First-principles data

## tetragonal SrTiO3, pair made of sodium substituting for strontium and sodium substituting for strontium, charge -1, spin 1/2, about C1 symmetry, nucleus: Na with 11 O at 2.60 to 2.97 Å, part of the defect, 6.19 Å from the atom with the most spin
PBEsol on HSE06 geometries results
remark: this charge is never the stable one; some of the distortion may be the host's own
C_Q(²³Na): 0.41 MHz
∫(ρ↑ − ρ↓) dV over the atom's Voronoi cell: 0.000 electrons